| Formula | Symmetry | Theory | Remark | Energy of mixing from NbSe2Br2 and NbS2Br2 in the C2/m structure [meV/atom] |
|---|---|---|---|---|
| Br2 Nb1 S1 Se1 | No. 8 | SCAN | doubtful: it includes the strain energy of another functional's geometry | 4.973 |